Computed values

1. m-hafnium dioxide, ($\mathrm{Lu_{Hf}}$ + $\mathrm{Nb_{Hf}}$) complex, charge -1, spin 1/2, about C1 symmetry, nucleus: Nb with 7 O at 2.00 to 2.27 Å, part of the defect and with the most spin: r2SCAN on HSE06 geometries (remark: transition-metal guests' couplings missed their lab check; much of the isotropic part may be the PAW potential's error; the PAW potential put a test molecule's isotropic part far off; the orbital term is left out, and may be large; in a test radical the isotropic part was over 25% off the all-electron value) isotropic ⁹³Nb hyperfine coupling a -269 MHz